Computed values

LC-ωPBE-D3(BJ)/SMD//B3LYP-D4 gives the reaction of HCl with Cd(OH)(H2O)2–SH (model compound for CdS) that cleaves the Cd–S linkage in aqueous solution (1 M pre-complexed etchant, +3 explicit H2O, new metal-ligand bond forms first) (remark: this method missed its lab check; the change with temperature is unreliable; the metal has fewer neighbors than in many solids, so may react far more easily than its film; the metal may hold too few waters; ωB97M-V's barriers on metals are below measured ones) a log10 of the Eyring rate per bond in s⁻¹ (80 °C, 1 mol/L of preassociated etchant) of 3.9.
r²SCAN-D4/SMD//B3LYP-D4 gives Si-Ge bond breaking by H2O in the water-solvated Si(OH)3-Ge(SiH3)3 cluster model of SiGe (associative pathway in pure water, 3 extra explicit H2O) (remark: this method missed its lab check; the change with temperature is unreliable; ωB97M-V's barriers for Ge and SiGe are far above those from measured etch rates) a log10 of the Eyring rate per bond in s⁻¹ (80 °C, in pure water) of 3.4 and a log10 of the Eyring rate per bond in s⁻¹ (160 °C, in pure water) of 3.6.
r²SCAN-D4/SMD//B3LYP-D4 gives aqueous Si–N bond cleavage in Si(NH2)2F-NH2 (Si3N4 cluster model) by H2O with the assistance of H3PO4 (3 additional explicit water molecules, 1 M etchant, associative mechanism) (remark: this method missed its lab check; the change with temperature is unreliable; another of the molecules may react from a side branch more easily; ωB97M-V's Si-N barriers are far below those from measured etch rates) a log10 of the Eyring rate per bond in s⁻¹ (80 °C, 1 mol/L of etchant) of 5.9 and a log10 of the Eyring rate per bond in s⁻¹ (160 °C, 1 mol/L of etchant) of 7.1.
LC-ωPBE-D3(BJ)/SMD//B3LYP-D4 gives the reaction of HF with SiF3–Ge(GeH3)3 (model compound for SiGe) that cleaves the Si–Ge linkage in aqueous solution (3 additional explicit water molecules, 1 M etchant, associative mechanism) (remark: this method missed its lab check; the change with temperature is unreliable; B3LYP-D4 and ωB97M-V disagree, so the saddle may be misplaced; a lower path may exist; ωB97M-V's barriers for Ge and SiGe are far above those from measured etch rates) a log10 of the Eyring rate per bond in s⁻¹ (80 °C, 1 mol/L of etchant) of -2.9.
LC-ωPBE-D3(BJ)/SMD//B3LYP-D4 predicts that the reaction of HCl with Sc(OH)F(H2O)–NHSc(OH)2(H2O) (model compound for ScN) that cleaves the Sc–N linkage in aqueous solution (1 M pre-complexed etchant, +3 explicit H2O, new metal-ligand bond forms first) (remark: this method missed its lab check; the change with temperature is unreliable; the metal has fewer neighbors than in many solids, so may react far more easily than its film; the metal may hold too few waters; ωB97M-V's barriers on metals are below measured ones; forms with a further bridge, which can be much lower, were left out) has a log10 of the Eyring rate per bond in s⁻¹ (80 °C, 1 mol/L of preassociated etchant) of 5.1.
LC-ωPBE-D3(BJ)/SMD//B3LYP-D4 gives the aqueous cleavage of the In-N bond of [In(OH)3-NH2]⁻ (a cluster model of InN in an alkali) by HF2⁻ (3 further explicit waters, etchant at 1 mol/L, a path on which the metal first binds the new group) (remark: this method missed its lab check; the change with temperature is unreliable; continuum solvation is poor at so high a charge; another path, with a much lower barrier, may be taken instead; the metal has fewer neighbors than in many solids, so may react far more easily than its film; the metal may hold too few waters; ωB97M-V's barriers on metals are below measured ones) a log10 of the Eyring rate per bond in s⁻¹ (80 °C, 1 mol/L of etchant) of 7.7.
r²SCAN-D4/SMD//B3LYP-D4 predicts that the wet-etch reaction in which liquid water breaks the Ge-Ge bond of germanium modeled as a Ge(OH)F2-GeH3 cluster (associative pathway in pure water, 3 extra explicit H2O) (remark: this method missed its lab check; the change with temperature is unreliable; ωB97M-V's barriers for Ge and SiGe are far above those from measured etch rates) has a log10 of the Eyring rate per bond in s⁻¹ (80 °C, in pure water) of -12.5 and a log10 of the Eyring rate per bond in s⁻¹ (160 °C, in pure water) of -9.4.
ωB97M-V/C-PCM//B3LYP-D4 predicts that the reaction in water in which H2O2, acting with NH3, oxidizes the Si–Ge bond of Si(GeH3)2(OH)-GeH3 (a molecular model of SiGe) (stepwise oxidation mechanism, with 3 additional explicit waters, etchant as a preformed complex at 1 M) (remark: this method missed its lab check; the change with temperature is unreliable; ωB97M-V's barriers for Ge and SiGe are far above those from measured etch rates) has a log10 of the Eyring rate per bond in s⁻¹ (80 °C, 1 mol/L of preassociated etchant) of 0.3.
PBE0-D3(BJ)/SMD//B3LYP-D4 predicts that Ge-Si bond breaking by H2O in the water-solvated GeH2(SiH3)-SiH3 cluster model of SiGe (4 additional explicit water molecules, pure water, direct pathway without an adduct) (remark: this method missed its lab check; the change with temperature is unreliable; a structure keeps a stray imaginary mode; ωB97M-V's barriers for Ge and SiGe are far above those from measured etch rates) has a log10 of the Eyring rate per bond in s⁻¹ (80 °C, in pure water) of -17.6 and a log10 of the Eyring rate per bond in s⁻¹ (160 °C, in pure water) of -13.3.
PBE0-D3(BJ)/SMD//B3LYP-D4 predicts that the aqueous-phase hydrolysis of the Si-O linkage by H3O⁺ in the Si(OH)2F-OSi(OH)3 cluster representing SiO2 (6 additional explicit water molecules, 1 M etchant, associative mechanism) (remark: this method missed its lab check; the change with temperature is unreliable; probably too high, as the hydronium must stay beside the bond) has a log10 of the Eyring rate per bond in s⁻¹ (80 °C, 1 mol/L of etchant) of 2.3 and a log10 of the Eyring rate per bond in s⁻¹ (160 °C, 1 mol/L of etchant) of 2.1.
PBE0-D3(BJ)/SMD//B3LYP-D4 gives the aqueous cleavage of the In-N bond of InF2(H2O)-NHIn(OH)2(H2O) (a cluster model of InN) by acid hydrolysis with H3O⁺ (3 further explicit waters, etchant at 1 mol/L, hydrolysis) (remark: this method missed its lab check; the change with temperature is unreliable; the metal has fewer neighbors than in many solids, so may react far more easily than its film; the metal may hold too few waters; ωB97M-V's barriers on metals are below measured ones; forms with a further bridge, which can be much lower, were left out) a log10 of the Eyring rate per bond in s⁻¹ (80 °C, 1 mol/L of etchant) of 1.3 and a log10 of the Eyring rate per bond in s⁻¹ (160 °C, 1 mol/L of etchant) of 3.5.
PBE0-D3(BJ)/SMD//B3LYP-D4 gives the aqueous etch step in which water breaks the Si-O bond of the Sn-silicate cluster Si(OH)3-OSn(OH)3 with the aid of H3PO4 (3 additional explicit water molecules, 1 M etchant, associative mechanism) (remark: this method missed its lab check; the change with temperature is unreliable; the metal has fewer neighbors than in many solids, so may react far more easily than its film; the metal may hold too few waters; forms with a further bridge, which can be much lower, were left out) a log10 of the Eyring rate per bond in s⁻¹ (80 °C, 1 mol/L of etchant) of 1.1 and a log10 of the Eyring rate per bond in s⁻¹ (160 °C, 1 mol/L of etchant) of 3.1.
PBE0-D3(BJ)/SMD//B3LYP-D4 predicts that Si-Si bond breaking in SiF2-Si by H2O with NH3 assistance, edge site, ten-atom Si cage with H termination, (100)-face cluster model, aqueous (3 additional explicit water molecules, 1 M etchant, associative mechanism) (remark: this method missed its lab check; the change with temperature is unreliable) has a log10 of the Eyring rate per bond in s⁻¹ (80 °C, 1 mol/L of etchant) of 5.6.
PBE0-D3(BJ)/SMD//B3LYP-D4 predicts that wet-chemical oxidation of the Ge-Ge bond in the germanium model cluster GeH(GeH3)2-GeH3 by aqueous H2O2 containing F⁻ (concerted oxidation pathway, 3 extra explicit waters, 1 mol L⁻¹ pre-associated etchant) (remark: this method missed its lab check; the change with temperature is unreliable; ωB97M-V's barriers for Ge and SiGe are far above those from measured etch rates) has a log10 of the Eyring rate per bond in s⁻¹ (80 °C, 1 mol/L of preassociated etchant) of -11.2.
ωB97M-V/SMD//B3LYP-D4 gives the oxidative attack of peracetic acid on the Ge–Sn bond of GeH2(OH)–SnH3 (a cluster mimicking GeSn) in aqueous medium (+3 explicit H2O, 1 M etchant, 1-step oxidation) (remark: this method missed its lab check; the change with temperature is unreliable) a log10 of the Eyring rate per bond in s⁻¹ (80 °C, 1 mol/L of etchant) of -5.2.
r²SCAN-D4/SMD//B3LYP-D4 predicts that the aqueous-phase reaction of HF2⁻ with Si(SiH3)(OH)2-SiH3 (Si cluster model) that breaks the Si-Si bond (4 additional explicit water molecules, 1 M etchant, associative mechanism) (remark: this method missed its lab check; the change with temperature is unreliable) has a log10 of the Eyring rate per bond in s⁻¹ (80 °C, 1 mol/L of etchant) of 4.6.
LC-ωPBE-D3(BJ)/SMD//B3LYP-D4 gives the aqueous cleavage of the Si-N bond of Si(CH3)(NH2)2-NHSiH3 (a cluster model of SiCN) by HO2⁻ (keeping its O-O bond) (3 further explicit waters, etchant at 1 mol/L, associative path) (remark: this method missed its lab check; the change with temperature is unreliable; ωB97M-V's Si-N barriers are far below those from measured etch rates) a log10 of the Eyring rate per bond in s⁻¹ (80 °C, 1 mol/L of etchant) of 1.5.
DLPNO-CCSD(T)/CBS//B3LYP-D4 plus ωB97M-V/SMD solvation gives nucleophilic cleavage of the Si–Br bond in Si(SiH3)3–Br (a cluster model for Si following a halogen etch) by the F⁻ anion in aqueous media (no extra explicit waters, [etchant] = 1 mol/L, direct path with no adduct formed) (remark: this method missed its lab check; the change with temperature is unreliable; rough, as its top isn't a saddle; with so few waters the barrier may be far off) a log10 of the Eyring rate per bond in s⁻¹ (80 °C, 1 mol/L of etchant) of 9.0.
r²SCAN-D4/SMD//B3LYP-D4 predicts that cleavage of the Si–O bond in Si(CH3)(OH)2-OSiH3, a molecular model of low-k organosilicate glass, by the F⁻ ion in water (1 extra explicit H2O, 1 M etchant, associative mechanism) (remark: this method missed its lab check; the change with temperature is unreliable; with so few waters the barrier may be far off) has a log10 of the Eyring rate per bond in s⁻¹ (80 °C, 1 mol/L of etchant) of 6.6.
PBE0-D3(BJ)/SMD//B3LYP-D4 gives the aqueous SiH2(SiH3)-H + NH2O⁻ reaction (Si-H cleavage, Si cluster model) (3 additional explicit water molecules, 1 M etchant, associative mechanism) (remark: this method missed its lab check; the change with temperature is unreliable) a log10 of the Eyring rate per bond in s⁻¹ (80 °C, 1 mol/L of etchant) of 1.8.
DLPNO-CCSD(T)/CBS//B3LYP-D4 plus ωB97M-V/SMD solvation gives Si-C bond cleavage of the SiF3-CH2NH2 cluster by the HF2⁻ anion in aqueous solution (pristine or plasma-exposed low-k film model) (3 additional explicit water molecules, 1 M etchant, associative mechanism) (remark: this method missed its lab check; the change with temperature is unreliable) a log10 of the Eyring rate per bond in s⁻¹ (80 °C, 1 mol/L of etchant) of -5.3.
r²SCAN-D4/SMD//B3LYP-D4 predicts that the aqueous cleavage of the Si-N bond of Si(OSi(OH)3)(OH)2-NHSiH3 (a cluster model of nitride with silica on it) by H2PO4⁻ (3 further explicit waters, etchant at 1 mol/L, associative path) (remark: this method missed its lab check; the change with temperature is unreliable; ωB97M-V's Si-N barriers are far below those from measured etch rates) has a log10 of the Eyring rate per bond in s⁻¹ (80 °C, 1 mol/L of etchant) of 6.2 and a log10 of the Eyring rate per bond in s⁻¹ (160 °C, 1 mol/L of etchant) of 6.1.
ωB97M-V/C-PCM//B3LYP-D4 gives H2O2-mediated oxidation of the Si-Si bond of SiH3-SiH3 (cluster model for Si) in water (stepwise oxidative pathway, 1 M etchant, 4 added explicit waters) (remark: this method missed its lab check; the change with temperature is unreliable) a log10 of the Eyring rate per bond in s⁻¹ (80 °C, 1 mol/L of etchant) of -8.2.
PBE0-D3(BJ)/SMD//B3LYP-D4 predicts that the aqueous cleavage of the Si-O bond of Si(OH)3-OSi(OH)3 (a cluster model of SiO2) by H3PO4 (6 further explicit waters, etchant at 1 mol/L, associative path) (remark: this method missed its lab check; the change with temperature is unreliable) has a log10 of the Eyring rate per bond in s⁻¹ (80 °C, 1 mol/L of etchant) of 1.9 and a log10 of the Eyring rate per bond in s⁻¹ (160 °C, 1 mol/L of etchant) of 1.6.